First-principles data

With r2SCAN, we obtain for Ta11Cr4 (space group No. 136) a modulus of rigidity (G) of 87 GPa and a Young modulus of 224 GPa. With r2SCAN+rVV10, we obtain for Cu2MgSiS4 (space group No. 31) a modulus of rigidity (G) of 31 GPa and a Young modulus of 82 GPa.